According to DFT (PBEsol), trigonal In2B2AsP3 (P3m1) (remark: without LO-TO splitting) has a highest phonon wavenumber at q = 0 (without LO–TO splitting) of 840 cm-1. According to HSE06 hybrid DFT, orthorhombic TaW3Si8 (Pmmm) has a lowest Γ-point phonon frequency excluding acoustic modes (imaginary reported as negative) of 142.0 cm-1.